Crystal	Space group	Case	Method	Remark	Result
magnesium cadmium selenide MgCdSe2	P3m1	fixed MgZnSe2 cell	DFT-PBEsol	-	mean distance to the closest neighbouring atom 2.489 angstrom; ⟨dNN⟩ (Cd site, 4-fold coordination) 2.541 angstrom
vacancy-ordered double perovskite SnCs2Cl6	-	under biaxial strain of +1% in the (001) plane, other dimensions fixed	DFT (r2SCAN)	-	mean distance to the closest neighbouring atom 2.736 angstrom; shortest bond length from Cs to its first coordination sphere 3.720 angstrom; maximum first-shell bond length around cesium 3.738 angstrom
Li-In compound Li3In2	R-3m	[1-100], [0001] shear strain component = +4.5%	DFT-PBEsol	-	mean distance to the closest neighbouring atom 2.807 angstrom; shortest bond length from Li to its first coordination sphere 2.771 angstrom; maximum first-shell bond length around lithium 3.307 angstrom
Al3P2As	I-4m2	fixed Ga3P2As cell	DFT-PBEsol	-	mean distance to the closest neighbouring atom 2.376 angstrom; ⟨dNN⟩ (Al site, 4-fold coordination) 2.386 angstrom
OsO2	P42/mnm	-	DFT-PBEsol	doubtful	mean distance to the closest neighbouring atom 1.953 angstrom
Li-Cu-Al compound LiCu2Al	Fm-3m	fixed LiAg2Al cell	DFT-PBEsol	-	mean distance to the closest neighbouring atom 2.701 angstrom; ⟨dNN⟩ (Cu site, 8-fold coordination) 2.701 angstrom
Ni3InN	Pm-3m	on the lattice of Ni3CdN	DFT-PBEsol	-	mean distance to the closest neighbouring atom 2.056 angstrom; ⟨dNN⟩ (In site, 12-fold coordination) 2.685 angstrom
Ag-Cu-Al compound AgCuAl2	Fm-3m	fixed RhCuAl2 cell	DFT-PBEsol	-	mean distance to the closest neighbouring atom 2.573 angstrom; ⟨dNN⟩ (Ag site, 8-fold coordination) 2.573 angstrom
scandium nickel antimonide ScNiSb	F-43m	fixed ScPdSb cell	DFT-PBEsol	-	mean distance to the closest neighbouring atom 2.725 angstrom; ⟨dNN⟩ (Ni site, 8-fold coordination) 2.725 angstrom
TaWCSi	P3m1	fixed WMoCSi cell	DFT-PBEsol	-	mean distance to the closest neighbouring atom 2.260 angstrom; ⟨dNN⟩ (Ta site, 3-fold coordination) 2.225 angstrom
yttrium gold germanide YAuGe	P6_3mc	fixed LuAuGe cell	DFT-PBEsol	-	mean distance to the closest neighbouring atom 2.701 angstrom; ⟨dNN⟩ (Y site, 14-fold coordination) 3.148 angstrom
lead sulfide PbS	Fm-3m	fixed PbSe cell	DFT-PBEsol	-	mean distance to the closest neighbouring atom 3.052 angstrom; ⟨dNN⟩ (S site, 6-fold coordination) 3.052 angstrom
tungsten molybdenum silicide WMoSi	F-43m	fixed WRuSi cell	DFT-PBEsol	-	mean distance to the closest neighbouring atom 2.499 angstrom; ⟨dNN⟩ (Mo site, 8-fold coordination) 2.499 angstrom
BaRh2	Fd-3m	on the lattice of SrRh2	DFT (r2SCAN)	-	mean distance to the closest neighbouring atom 2.875 angstrom; ⟨dNN⟩ (Ba site, 16-fold coordination) 3.224 angstrom
sodium rhodium oxide NaRhO2	R-3m	fixed CuRhO2 cell	DFT-PBEsol	-	mean distance to the closest neighbouring atom 1.953 angstrom; ⟨dNN⟩ (Na site, 2-fold coordination) 1.945 angstrom
lanthanum arsenide LaAs	Fm-3m	fixed LaP cell	DFT (r2SCAN)	-	mean distance to the closest neighbouring atom 3.036 angstrom; ⟨dNN⟩ (As site, 6-fold coordination) 3.036 angstrom